DFT results

- Zr8ON2 [C2/m]: r2SCAN elastic shear modulus 74 GPa, Young's modulus E 190 GPa
- ZrSeS2 [P2_1/m]: TASK computed TASK lowest direct band gap minus fundamental band gap 0.06 eV
- ordered InAs0.875P0.125 [F-43m]: Boltzmann equation in r²SCAN+rVV10 ratio of maximum to minimum directional lattice thermal conductivity at 300 K from the Boltzmann transport equation with the r2SCAN functional 1.00, lattice thermal conductivity along the least conductive direction at 300 K (BTE, r2SCAN) 26.64 W m-1 K-1, average phonon broadening relative to mode frequency at 300 K from the BTE with the r2SCAN functional 0.90 %, direction-averaged lattice thermal conductivity κL at 300 K from dispersion-corrected r2SCAN 26.64 W m-1 K-1
- La2Pd6Sb [Fm-3m]: r2SCAN cell volume per atom 20.6 Å³/atom
- Ra4ZrO6 [R-3c]: r2SCAN density 8.27 g/cc, decomposition energy (negative if stable) 58 meV per atom, cohesive energy 5.54 eV atom⁻¹
- Y2PdSb2 [P-4m2]: r2SCAN net spin moment 0.00 Bohr magnetons per atom
- Heusler GdCu2In: r²SCAN, with independent particles extinction coefficient k of the film at 365 nm 2.11, real part of the film's complex refractive index at 365 nm 2.82
- MgGeTeO6(0001) surface [P-31c]: r2SCAN surface energy γ 0.91 J/m²
- IrTe6I3 [R-3c]: rev-vdW-DF2 cell volume per atom 34.4 Å³/atom
- Fe2CoSn3(041) surface [Cmmm]: r2SCAN surface energy γ 1.05 J/m²
- ordered CuIn0.5Al0.5Se1.5S0.5 [P1]: an optimally tuned hybrid with spin-orbit coupling computed Eg 1.74 eV
- MgGa5 [P-62m]: r2SCAN formation energy per atom 0.07 eV atom⁻¹
- ZrSiTe4 [Cmc2_1]: vdW-DF3-opt2 density 6.09 g/cc, decomposition energy (negative if stable) -3 meV per atom
- Ti6Si2B [P-62m]: r2SCAN ρph(300 K) along the best-conducting direction (r2SCAN) 13.04 μΩ-cm
- DyNiZn [P-62m]: r2SCAN superconducting gap variation across the Fermi surface (r2SCAN, SOC-corrected where applicable) 21 %, clean-limit London penetration depth (r2SCAN, with any spin-orbit correction) 64 nm, clean-limit coherence length (r2SCAN, with any SOC correction) 136 nm, λ × mean-squared phonon energy from r2SCAN (SOC correction included, if any) 112 meV², ωln 11.5 meV
- zircon GdVO4: HSE06 computed Eg 4.52 eV